Calculations on Pt3TeSSe4 [P3m1] with r2SCAN-L yield a density of states N(E) averaged over approximately EF ± 0.4 eV of 0.244 states/eV per atom.

Calculations on a (010) slab of orthorhombic GaO [Immm] (4.0 Å thick layer) with HISS yield an E_vac − E_CBM of 2.31 eV.

Calculations on a (100) slab of tetragonal YHfSb [P4/nmm] (8.5 Å thick layer) with GGA-PBEsol yield a γ_surf of 1.53 J m⁻².

Calculations on a sheet of HfTa2SnSe8 [P2/m] (2 layers) with DFT-LDA yield a density of states N(E) averaged over approximately EF ± 0.2 eV of 0.233 states/eV per atom.